DFT results

In the lab, YSi2 (P6/mmm) shows a density of 4.265 g/cm³ (hexagonal, X-ray). Within r2SCAN, AlB2-type YSi2 is found to have a crystal density of 4.20 g/cm³, an energy above the convex hull of competing phases of 94 meV per atom, an atomization energy per atom of 5.03 eV per atom and a DOS(E_F) of 0.61 per eV per atom.
Within HSE06, BaLaScHfO6 (R3) is found to have a calculated electronic band gap of 5.8 eV.
PaUIr2 (No. 216) was studied in r2SCAN, where its ΔE_f equals -0.7 eV per atom.
Within r2SCAN, NaAl(BF4)F3 (No. 146) is found to have an atomic volume of 17 A^3/atom.